4H-silicon carbide (P6$_3$mc, No. 186), H interstitial (H$_\text{i}$), μ$_{tot}$(q = 0) = 1 μB, μ$_{tot}$(q = -1) = 0 μB, q = -1 in a metastable atomic configuration
functional: DD-r2SCAN
remark: one charge is never the lowest (negative U); such values missed their lab check
free-to-bound emission linewidth at 0 K (electron capture in charge state 0): 0.53 eV
emission FWHM at 0 K for hole capture in charge state -1: 0.48 eV

β-silicon nitride (P6$_3$/m, No. 176), Ge substitutional on N (Ge$_\text{N}$), N sublattice position coordinated by 3 Si atoms, mean separation 1.74 Å, total spin magnetization 1 μB (charge state -2), 0 μB (charge state -3)
functional: HISS
remark: it has rearranged away from the named sites; one charge is never the lowest (negative U); such values missed their lab check
emission FWHM at 0 K for hole capture in charge state -3: 0.82 eV

diamond cubic silicon (Fd-3m, No. 227), substitutional Pt impurity (Pt$_\text{Si}$), total spin moment of 0 μB in the +2 charge state and 1 μB in the +1 charge state
functional: HSE06
remark: such values missed their lab check
free-to-bound emission linewidth at 0 K (electron capture in charge state +2): 0.11 eV

ordered Hf$_{0.5}$Zr$_{0.5}$O$_2$ (Pc, No. 7), Pt substitutional on Hf (Pt$_\text{Hf}$), total spin moment of 1 μB in the +1 charge state and 0 μB in the 0 charge state
functional: DD-r2SCAN
remark: such values missed their lab check
free-to-bound emission linewidth at 0 K (electron capture in charge state +1): 0.50 eV

monoclinic hafnia, C interstitial (C$_\text{i}$), μ$_{tot}$(q = +4) = 0 μB, μ$_{tot}$(q = +3) = 1 μB, q = +3 in a metastable atomic configuration
functional: HISS
remark: one charge is never the lowest (negative U); the host also self-traps holes; such values missed their lab check
emission FWHM at 0 K for hole capture in charge state +3: 0.56 eV

zinc-blende Si$_{0.5}$Ge$_{0.5}$, Tc substitutional on Si (Tc$_\text{Si}$), ordered-alloy cell, N↑ − N↓ equivalent to 1 μB with defect charge 0 and 0 μB with defect charge -1
functional: r²SCAN
remark: such values missed their lab check
free-to-bound emission linewidth at 0 K (electron capture in charge state 0): 0.08 eV
emission FWHM at 0 K for hole capture in charge state -1: 0.08 eV

diamond-cubic germanium, substitutional Ag impurity (Ag$_\text{Ge}$), total spin moment of 1 μB in the -2 charge state and 0 μB in the -3 charge state
functional: DD-r2SCAN
remark: one charge would lose its carrier to a band; such values missed their lab check
emission FWHM at 0 K for hole capture in charge state -3: 0.06 eV

quartz (silica) (P3$_2$21, No. 154), As-H pair (As$_\text{Si}$–H$_\text{i}$), μ$_{tot}$(q = -1) = 1 μB, μ$_{tot}$(q = -2) = 0 μB, q = -1 in a metastable atomic configuration
functional: r²SCAN
remark: one charge is never the lowest (negative U); the pair isn't bound at some charges; such values missed their lab check
emission FWHM at 0 K for hole capture in charge state -2: 0.60 eV

beta-gallium(III) oxide, C substitutional on O (C$_\text{O}$), at the O site with 3 Ga neighbors (average distance 1.91 Å), spin moment 1 μB in the +3 charge state and 0 μB in the +2 charge state, with the +3 charge state in a metastable structure
functional: DD-r2SCAN
remark: it has rearranged away from the named sites; one charge is never the lowest (negative U); the host also self-traps holes; such values missed their lab check
emission FWHM at 0 K for hole capture in charge state +2: 0.56 eV

monoclinic zirconium dioxide, Mo substitutional on Zr (Mo$_\text{Zr}$), total spin moment of 2 μB in the 0 charge state and 3 μB in the -1 charge state
functional: HISS
remark: the host also self-traps holes; such values missed their lab check
emission FWHM at 0 K for hole capture in charge state -1: 0.52 eV

diamond (carbon), substitutional Os impurity (Os$_\text{C}$), total spin moment of 1 μB in the +1 charge state and 0 μB in the 0 charge state
functional: HSE06
remark: such values missed their lab check
free-to-bound emission linewidth at 0 K (electron capture in charge state +1): 0.17 eV
emission FWHM at 0 K for hole capture in charge state 0: 0.15 eV

wurtzite gallium nitride (P6$_3$mc, No. 186), Si substitutional on N (Si$_\text{N}$), μ$_{tot}$(q = +2) = 1 μB, μ$_{tot}$(q = +1) = 2 μB, q = +1 in a metastable atomic configuration
functional: HISS
remark: it has rearranged away from the named sites; one charge is never the lowest (negative U); the same atoms are lower as another defect; such values missed their lab check
emission FWHM at 0 K for hole capture in charge state +1: 0.36 eV